Simulation summary

cuprite (copper(I) oxide), potassium atom occupying a copper lattice site; r2SCAN; Bader charge of the K atom (defect charge 0): 0.78 e
B-tantala, potassium in an interstitial position; r2SCAN; Bader charge of the K atom (defect charge +1): 0.77 e; Bader charge of the K atom (defect charge 0): 0.76 e
zinc-blende Ge$_{0.5}$Si$_{0.5}$ (F-43m), potassium atom occupying a germanium lattice site; r2SCAN; Bader charge of the K atom (defect charge -1): 0.66 e
tetragonal BaTiO3 (P4mm), K on Ba's site; r2SCAN (remark: the perfect host is probably unstable at 0 K); Bader charge of the K atom (defect charge -1): 0.83 e